crystal  space group  system  method  remark  result
cubic yttria  Ia$\bar{3}$  calcium–hydrogen defect pair (Ca$_\text{Y}$–H$_\text{i}$), charge -1, spin 1/2, on the Y site with 6 O at a mean 2.28 Å, about C1 symmetry, nucleus: O with 4 Y at 2.26 to 2.31 Å and 1 H at 2.50 Å, 2.5 Å from the atom with the most spin  HSE  this charge is never the stable one  ¹⁷O isotropic hyperfine coupling constant -15.0 MHz; ¹⁷O dipolar hyperfine coupling T (A∥ = a$_{iso}$ + 2T) -8.68 MHz; oxygen-17 quadrupole coupling constant (QCC) -0.81 MHz; η$_{EFG}$ 0.85; integrated spin magnetization in the atom's Voronoi volume 0.049 electrons; atomic s spin population ρ$_s$ (PAW sphere) 0.002 electrons
perovskite-phase SrZrO$_3$ with 2 yttrium substituted for strontium and 1 strontium vacancy for every 8 formula units  -  cell relaxed to zero stress, most favorable configuration found, in space group Pm, pseudocubic coordinate system with a ≤ b ≤ c  LDA  not checked against measurements; includes local shifts around the defects  average Zr polar off-centering along a 0.040 Å; average polar displacement of Zr along b 0.000 Å; mean polar off-centring of zirconium along the c axis 0.042 Å; ionic polarization calculated from formal charges 13.6 μC/cm2
an extra B atom in amorphous Al60Ti40  -  in one cell, at the most stable site, with nearby atoms Al 2.18, Al 2.23, Ti 2.34, Ti 2.38, Ti 2.41, Al 2.42, Ti 2.42, Al 2.44 Å away, without zero-point energy  RPBE on rescaled r2SCAN geometries  not checked against measurements; a site's energy may be too low, if the glass itself settled; a most stable site has a host atom moved to another place, and a lower one may have been missed; a learned potential made the glass  solution energy at the most stable site per atom, relative to α-rhombohedral B -0.81 eV
2-atom Zn cluster on single-layer hexagonal BN  -  lowest-energy isomer identified, without surface reaction  rev-vdW-DF2  the same calculation in r2SCAN+rVV10 missed its lab check  energy gain per atom on clustering of isolated adatoms (positive if clustering is favorable) 0.01 eV; reaction energy for cluster(N) → cluster(N−1) + isolated adatom, all adsorbed 0.03 eV; formation energy per atom with respect to bulk metal 0.97 eV; average binding energy per atom of the supported cluster, free-atom reference (positive = bound) 0.14 eV